Simulation summary

Calculations on the splitting of adsorbed RhF into rhodium and fluorine adatoms on the (111) face of rhodium already covered with 11.9 zinc atoms per square nanometer (surface cell area 1.01 nm²) with harmonic transition-state theory on optB88-vdW//rev-vdW-DF2 (remark: the same calculation in rev-vdW-DF2 missed its lab check on clean surfaces' barriers; the surface itself rearranges; the layer rearranges into a higher form than its reference, and a lower one may exist) yield a log10 of the reverse rate constant in s⁻¹ at 300 °C, per site at unit coverages of 9.5. Calculations on SiH2(NEt2)2 adsorbed on bare In0.5Ga0.5As(110) (molecular adsorbate, areal density 0.51 nm⁻²) with r2SCAN+rVV10 (remark: the alloy is an ordered stand-in) yield a deformation energy of the substrate of 0.25 eV, an adsorbate distortion energy of 0.33 eV, an adsorbate-surface interaction energy E_int at the adsorbed geometry of -1.73 eV and a nonlocal vdW term of the adsorption energy of -0.62 eV. With r2SCAN ΔSCF on r2SCAN+rVV10 geometries, we obtain for an O atom (in C3NiO3; bonded to C; O-C 1.16 Å; one of 2 alike) of the adsorbed product of the step Ni(CO)4 → Ni(CO)3* + CO* on adsorbate-free Ir(111) (at a coverage of 0.98/nm²) (remark: not checked against measurements; the product may have lower forms) an O 1s binding energy shift relative to O bonded to C in gas-phase Ni(CO)₄ (work function of the adsorbate-free surface added) of -3.43 eV, an O 1s BE shift, initial-state part (adsorbate-free surface WF added, reference: O bonded to C in gas-phase Ni(CO)₄) of -0.37 eV and an O 1s BE shift due to final-state effects, referenced to O bound to C in Ni(CO)₄ vapor (WF of the adsorbate-free surface added to the BE) of -3.06 eV. With HSE06 on r2SCAN+rVV10 geometries, we obtain for polar HfO₂ (Pca2_1, No. 29) with 12.5% Y occupancy of the cation positions, the dopants grouped on adjoining sites and 3.12% of the O positions left empty to compensate (Hf₂₈Y₄O₆₂ cell at zero stress, coherent polarization reversal via the tetragonal structure) (remark: not checked against measurements) a polarization switching barrier of 30.1 meV per formula unit. Calculations on a C atom (bonded to 2 H, and to Cl and Si of the surface) of intact adsorbed CH2 on (2×1)-reconstructed Si(100) surface with each dimer atom capped by one Cl (at a coverage of 0.85/nm²) with r2SCAN on r2SCAN+rVV10 geometries (remark: at best metastable, as a reacted form is lower) yield a ground-state partial charge on C from Bader analysis of -0.53 e. Calculations on an O atom (bonded to 3 Ga; 2.00 Å from the defect) at an O vacancy holding one H (charge -1; as H on metal; the missing O was bonded to 3 Ga; nearest metals Ga at 1.5 Å, Ga at 2.1 Å, Ga at 2.4 Å, Ga at 3.7 Å and Ga at 3.8 Å) in In-Ga-Zn oxide (amorphous, 1:4:1 metal atomic ratio) with r²SCAN (remark: such values missed their lab check; a learned potential made the glass; metals trap two of the electrons, and in HSE06 such forms are almost never as stable as charge +1) yield a ¹⁷O quadrupolar coupling constant C_Q of 5.81 MHz and an electric field gradient asymmetry parameter of 0.22. Calculations on solute In atoms in molybdenum carbide (Mo₂C) (Pbcn, orthorhombic) (element-rich limits at μi = μi(pure element) or where a vacancy formation energy reaches zero, other compounds neglected) with RPBE on r2SCAN geometries (remark: not checked against measurements) yield a Mo-rich equilibrium activation enthalpy of interstitial diffusion, with its most stable site as the zero of energy of 5.53 eV and a C-rich equilibrium activation enthalpy of interstitial diffusion, with its most stable site as the zero of energy of 5.80 eV. Calculations on the Al_B-Be_B complex in h-BN (at the measured lattice, charge 0, spin 1/2, about C1 symmetry, nucleus: N with 2 B at 1.42 Å and 1 Al at 1.77 Å, 2.7 Å from the atom with the most spin) with HSE06 yield a ¹⁴N isotropic hyperfine coupling constant of 6.97 MHz, an axial part b of the ¹⁴N hyperfine interaction (A∥ = a_iso + 2b) of 3.18 MHz, a ¹⁴N NQCC of -1.64 MHz, an asymmetry parameter η of 0.11, an integrated spin magnetization in the atom's Voronoi volume of 0.052 electrons and a s-projected spin magnetization within the atom's PAW sphere of 0.003 electrons. Calculations on a shorted capacitor of polar (Pca21) Hf0.5Zr0.5O2 (111) between Rh(111) electrodes (6 cation planes thick, ordered alloy, fcc Rh strained to fit the film, abrupt single-domain model, polarization counted from cubic fluorite, with 1/2 O removed and 1/2 F added for each outermost cation at its top interface, polarized away from the top interface) with TASK on r2SCAN+rVV10 geometries (remark: not checked against measurements) yield an Ez in the film (+z along the out-of-plane polarization) of 3.2 MV/cm. With harmonic transition-state theory on optB88-vdW//rev-vdW-DF2, we obtain for the reaction Mo((CH3)3CN)2(N(CH3)2)2* → Mo((CH3)3CN)2(CH3NCH2)(N(CH3)2)* + H* on Mo(321) precovered with 5.4 CO per nm² (1.67 nm² cell) (remark: the same calculation in rev-vdW-DF2 missed its lab check on clean surfaces' barriers; the barrier may be far too high, as the path may not begin at the reactant's lowest pose; may be too fast, as any rise to the separated fragments isn't counted) a log10 of the forward rate constant in s⁻¹ at 200 °C of 3.1, a log10 of the forward rate constant in s⁻¹ at 300 °C of 4.7, a log10 of the forward rate constant in s⁻¹ at 400 °C of 5.8 and a decadic logarithm of the reactive sticking coefficient at 300 °C in the absence of blocking by the layer of 0.0. Calculations on an ordered monolayer of the amine C4H11N (R-NH2 → RNH2*, R = butyl) on uncovered (101̄0) surface of hexagonal wurtzite-type ZnO (Γ = 2.98 molecules nm⁻², 1/cell) with r2SCAN+rVV10 on rev-vdW-DF2 geometries (remark: not checked against measurements) yield a monolayer formation energy per molecule from the uncoated substrate and the vapor (negative values favorable) of -1.97 eV. Calculations on an ordered monolayer of the alcohol C4H10O (R-OH → RO* + H*, R = butyl, H* on a surface anion) on unpassivated (010) face of β-Ga₂O₃ (Γ = 4.37 molecules nm⁻², 3/cell) with BEEF-vdW on rev-vdW-DF2 geometries (remark: not checked against measurements; the uncoated surface has a lower, rebuilt form; includes a rearrangement of the surface) yield a monolayer formation energy per molecule from the uncoated substrate and the vapor (negative values favorable) of -1.65 eV. Calculations on the gas-phase ligand exchange PtH2(MeCp)(CH3) + AlH3 → PtH3(MeCp) + AlH2(CH3) with transition-state theory with Eckart tunneling on ωB97M-V//ωB97X-D3(BJ) (remark: not checked against measurements; part of the path wasn't followed, so the barrier may be higher) yield a log₁₀[k∞(100 °C)/(cm³ molec⁻¹ s⁻¹)] of -18.0, a log₁₀[k∞(200 °C)/(cm³ molec⁻¹ s⁻¹)] of -17.0, a log₁₀[k∞(300 °C)/(cm³ molec⁻¹ s⁻¹)] of -16.4 and a log₁₀[k∞(400 °C)/(cm³ molec⁻¹ s⁻¹)] of -15.9. With a collision-limit estimate on CCSD(T)//PBE0-D3(BJ) with Lindemann falloff, we obtain for the gas-phase reaction NiCp(NO) → Ni(NO) + Cp (remark: not checked against measurements; the program warned about an electronic state; a large T1 diagnostic) a log10(k_max / s⁻¹) at 300 °C in 100 Pa N₂, with k_max an upper bound on the rate constant of -24.4. With ωB97M-V/C-PCM//B3LYP-D4, we obtain for the cleavage of the Ti-O bond in Ti(OH)₃-OSi(OH)₃ (a model cluster for Ti silicate) by aqueous HF (1 M etchant, 3 more waters treated explicitly, bond from the metal to the incoming group forms first) (remark: this method missed its lab check; includes the metal's uptake of water; the metal may hold too few waters; forms with a further bridge, which can be much lower, were left out) a ΔG of the reactant complex vs. separated reactants (25 °C) of -9.8 kJ/mol, a relative Gibbs energy of TS1 (Ti-F formation, 25 °C, separated reactants taken as zero) of 1.3 kJ/mol, a free energy of intermediate 1 (bond not yet cleaved, new ligand other than water bound to the metal) at 25 °C with respect to the separated reactants of -50.3 kJ/mol, a Gibbs energy of the 2nd intermediate with respect to the infinitely separated reactants at 25 °C (bond retained, new group other than water coordinated to the metal) of -9.5 kJ/mol and a G(TS3, Ti-O breaking) − ΣG(isolated reactants) at 25 °C of 2.9 kJ/mol. With ωB97M-V//ωB97X-D3(BJ), we obtain for the bimolecular gas-phase abstraction step GeH₃ + GaF₃ → GeH₃F + GaF₂ a ΔH_rxn at 298 K of -22.9 kJ/mol, a reaction Gibbs energy ΔrG at 100 °C and 1 bar of -26.2 kJ/mol, a reaction Gibbs energy ΔrG at 200 °C and 1 bar of -26.9 kJ/mol, a reaction Gibbs energy ΔrG at 300 °C and 1 bar of -27.5 kJ/mol and a reaction Gibbs energy ΔrG at 400 °C and 1 bar of -28.1 kJ/mol.